Simulation summary

formula, space group, case, theory, remark, result
amorphous SiO2 surface with OH at an areal density of 4.1 nm⁻², -, "C atom (in a molecule with no bond to the surface; bonded to H, C and 2 Co) of intact adsorbed dicobalt hexacarbonyl tert-butylacetylene, adsorbate coverage of 0.69 per nm²", PBEsol ΔSCF on r2SCAN+rVV10 geometries, "not checked against measurements; one small patch, and a learned potential made the glass; the surface is metastable, as it has a lower form", "core-level C 1s binding-energy shift (relative to C bonded to H, C and 2 Co in gaseous CCTBA) -0.64 eV"
nitrided SiO2/4H-SiC (polar faces), -, C atom (bonded to 1 O at 1.43 Å and 3 Si at 1.88 to 1.95 Å; bonded to the added O; 0.7 Å into the 4H-SiC from the interface at the C face (000-1) of 4H-SiC) at interstitial O (charge -2; 0.6 Å into the amorphous SiO2 from the interface at the C face (000-1) of 4H-SiC) in a stack, HSE06 ΔSCF, atoms' shifts narrowly missed their lab check; one small model of the interface; a lower structure may be missing, shift in the carbon 1s core-electron binding energy from its mean inside the pristine 4H-SiC 0.55 eV
adsorbate-free Ru (0001) facet, -, "C atom (in C3H9Si; bonded to 3 H and Si; one of 3 alike) of the adsorbed product of the step SiMe3(NMe2) → SiMe3* + NMe2*, adsorbate coverage of 0.99 per nm²", PBEsol ΔSCF on r2SCAN+rVV10 geometries, not checked against measurements; the product may have lower forms, "C 1s BE shift from C attached to 3 H and one Si in TMSDMA vapor, after addition of the adsorbate-free substrate's work function -1.25 eV"
clean α-Al2O3(0001), -, "C atom (bonded to H, 2 C and N; one of 2 alike) of intact adsorbed SiH3(NiPr2), adsorbate coverage of 0.73 per nm²", HSE06 ΔSCF on r2SCAN+rVV10 geometries, "not checked against measurements; at best metastable, as a reacted form is lower", "core-level C 1s binding-energy shift (relative to C bonded to H, N and 2 C in gaseous SiH3(NiPr2)) -0.18 eV"
4H-SiC, "P63mc, No. 186", "F_C, 4H polytype, charge -1, on the C site with 4 Si at 1.88 to 1.90 Å, atom: C with 4 Si at 1.85 to 1.89 Å, 2.6 Å from the defect", HSE06 ΔSCF on r2SCAN geometries, such values missed their lab check, C 1s core-level shift relative to the same site in the perfect crystal -0.56 eV; C 1s BE shift referenced to the mean over C sites in the pristine host -0.54 eV
bare RuAl (110) substrate, -, "C atom (bonded to H, C and S, and to Ru of the surface; one of 2 alike) of intact adsorbed thiophene, adsorbate coverage of 1.00 per nm²", r2SCAN ΔSCF on r2SCAN+rVV10 geometries, "not checked against measurements; at best metastable, as a reacted form is lower", "core-level C 1s binding-energy shift (relative to C bonded to H, C and S in gaseous thiophene, after adding the adsorbate-free surface's work function) -1.74 eV; initial-state part of the C 1s shift (relative to C bonded to H, C and S in gaseous thiophene, after adding the adsorbate-free surface's work function) 1.35 eV; final-state (screening) part of the C 1s shift (relative to C bonded to H, C and S in gaseous thiophene, after adding the adsorbate-free surface's work function) -3.09 eV"
a-Si3N4 with 4.3 NH2 sites and 4.3 NH sites per nm² of surface, -, "C atom (bonded to H, O and C, and to N of the surface) of intact adsorbed butanal, adsorbate coverage of 0.86 per nm²", HSE06 ΔSCF on r2SCAN+rVV10 geometries, "not checked against measurements; one small patch, and a learned potential made the glass; the surface is metastable, as it has a lower form; at best metastable, as a reacted form is lower", "core-level C 1s binding-energy shift (relative to C bonded to H, O and C in gaseous butanal) -2.54 eV"
bare monoclinic-phase HfO2 (-111) substrate, -, "C atom (in C2H6N; bonded to 3 H and N; one of 2 alike) of the adsorbed product of the step Hf(NMe2)4 → Hf(NMe2)3* + NMe2*, adsorbate coverage of 0.76 per nm²", HSE06 ΔSCF on r2SCAN+rVV10 geometries, not checked against measurements; the product may have lower forms, C 1s binding energy shift relative to C bonded to 3 H and one N in gas-phase TDMAH -1.14 eV